We ran GGA-PBEsol on wurtzite GeC (space group P63mc) (started as wurtzite) and found that its relative energy E_rel (reference: P63mc structure) is 2.98 meV atom⁻¹.
We ran MACE-MPA-0 (machine-learned potential) on ordered Sn0.25Ge0.75 (space group No. 186) (-0.5% equibiaxial strain in (0001)) (remark: without LO-TO splitting) and found that its top zone-centre optical mode is 242 1/cm.
We ran GGA-PBEsol on RuTa2NbO8 (space group Cmmm) (on the lattice of RuIr2NbO8) and found that its mean nearest-neighbour (NN) spacing is 1.950 Å and its average of the 6 shortest interatomic distances from the Ta site is 1.984 Å.
When CaMg2Sb2 (space group No. 164) (+2.4% equibiaxial strain in (10-10)) is calculated with PET-MAD-S 1.6 (machine-learned potential), the energy difference ΔE with respect to the unstrained lattice is 7.542 meV atom⁻¹ and the average of the two in-plane principal stresses (tension taken as positive) is 1.747 GPa.
We ran GGA-PBEsol on an ultrathin sheet of TiSnSe4 (-1% in-plane biaxial strain) and found that its electron work function is 5.67 eV.
When ScAlN2 (space group P-3m1) is calculated with GGA-PBEsol, the calculated band-gap energy is 0.25 eV.
We ran r2SCAN+rVV10 on zinc blende Si0.5Ge0.5 (space group No. 216) and found that its V/N is 21.3 Å³ per atom.
When Ga3PAs2 (space group P3m1) is calculated with GGA-PBE, the elastic tensor component C33 is 140.8 GPa, the elastic tensor component C44 is 39.11 GPa, the Hill-averaged Poisson ratio is 0.227, the empirically estimated Vickers hardness is 6.646 GPa, the polycrystalline longitudinal sound velocity is 5.126 km s⁻¹ and the vt (polycrystal) is 3.045 km s⁻¹.